Calculated properties

[DFT (r2SCAN)] orthorhombic SnSSe(110) slab (space group Imma, #74), slab thickness = 10.6 Å: ionization energy = 6.05 eV
[DFT-PBE] Bi-I(112̄0) slab, slab thickness = 6.9 Å: ionization energy = 4.44 eV
[DFT (r2SCAN)] rocksalt NaCl(110) slab, slab thickness = 8.0 Å: ionization energy = 6.67 eV; vs experimental value: NaCl (Fm-3m): ionisation energy 8.54 eV (photoelectric threshold)
[HSE06+D3(BJ)] zincblende SnC(110) slab, H-terminated 3.6 Å slab: ionization energy = 5.53 eV
[DFT-PBEsol] hexagonal BaAgBi(112̄0) slab (space group P6₃/mmc, #194), slab thickness = 4.9 Å: ionization energy = 3.67 eV
[DFT-PBE] YScInN3 (space group I4mm), (110) surface, 9.5 Å film: ionization energy = 3.71 eV
[vdW-DF-cx] monoclinic Mo₂S₃Te (space group P2₁/m, #11), atomically thin sheet, layer number N = 1 (remark: doubtful): ionization energy = 5.15 eV
[vdW-DF2] trigonal Ga₂NP(112̄0) slab (space group P3m1, #156), slab thickness = 3.6 Å: ionization energy = 5.53 eV